Simulation summary

Crystal  Symmetry  Functional  Result
Ca3 Li4 N6 Si2  C2/m  r²SCAN  shear modulus 78.1 GPa; Young's modulus 188 GPa; Poisson ratio 0.21; density 2.87 g/cm³; hydrostatic bulk modulus 106 GPa; universal anisotropy index 0.19
F8 Hg1 Li2 Tl1  I4̄m2  r²SCAN  nearest neighbours (Li–F) 1.83 Å; nearest neighbours (Hg–F) 2.11 Å; nearest neighbours (Tl–F) 2.13 Å